trigonal MnNaRb₂H₆ in P3̄m1 by rev-vdW-DF2 (remark: doubtful: it includes the strain energy of another functional's geometry) => ΔHf -0.14 eV/atom
orthorhombic VTaSi in Pnma by DFT-LDA (remark: doubtful: it includes the strain energy of another functional's geometry) => ΔHf -0.66 eV/atom
orthorhombic ordered TaNiGe₀.₅Si₀.₅ in Pmc2₁ by MS-B86bl (remark: doubtful: it includes the strain energy of another functional's geometry) => ΔHf -0.58 eV/atom
MgScNi in Cmcm by hybrid DFT (HSE06) (remark: doubtful: it includes the strain energy of another functional's geometry) => ΔHf -0.35 eV/atom
hexagonal AuYO₂ in P6₃/mmc by MACE-MPA-0+D3(BJ) (machine-learned potential) => ΔHf -2.36 eV/atom
IrCoGeO6 in P-31m by MS1 (remark: doubtful: it includes the strain energy of another functional's geometry) => ΔHf -1.07 eV/atom
K4InCl5 in I4/m by DFT (PBEsol) => ΔHf -1.74 eV/atom
orthorhombic vanadium monoboride (VB) in Pnma by DFT (PBEsol) => ΔHf -0.90 eV/atom [experiment: VB (Cmcm): formation enthalpy = -138.49 kJ/mol (298 K)]
monoclinic Ga₅Mg in C2/m by hybrid DFT (HSE06) (remark: doubtful: it includes the strain energy of another functional's geometry) => ΔHf -0.02 eV/atom
monoclinic Hf₂In₂O₇ in C2/m by rSCAN (remark: doubtful: it includes the strain energy of another functional's geometry) => ΔHf -2.83 eV/atom
Hg6SeSTe4 in Cm by optB88-vdW => ΔHf -0.08 eV/atom
tetragonal Cu₂SiTe₄ in I4̄2m by DFT (PBEsol) => ΔHf -0.01 eV/atom